DFT results

At the DFT (PBEsol) level, HfZrTi2O8 (P2) (remark: doubtful: the reference from which the result counts may be unsound) shows an energy of mixing from ZrTiO4 and HfTiO4 in the P2/c structure of -5.999 meV/atom.